InS [P63/mmc] / PET-OMAD-S (machine-learned potential) (remark: doubtful: it includes the strain energy of another functional's geometry) / energy of formation -0.53 eV per atom [measured: InS (Pnnm): formation enthalpy -138.1 kJ/mol (298.15 K)]
MoHfCN [No. 156] / DFT (LDA) / energy of formation -0.95 eV per atom